## CdMg2Ti in No. 123
vdW-DF results
volume: 20.6 Å³ per atom

## CoPd5 in Cmmm, at 7.5 GPa
TPSS results
remark: doubtful: the cells may be in different spin or electronic states, so their differences needn't come from the stated change
net magnetic moment: 0.62 μB per atom

## MgO7Si2Sn in No. 5, cell parameters taken from MgTiSi2O7
sX-LDA results
onset of strong absorption (10 per μm): 6.991 eV
reflectance at 589 nm: 6.332 %
refractive index at 589 nm: 1.673
extinction coefficient at 589 nm: 0.000
refractive index at 193 nm: 1.920
extinction coefficient at 193 nm: 0.048

## Sr5TaSb3O15 in P3m1
DFT (PBEsol) results
hole mass (harmonic mean over directions): 1.524 m_e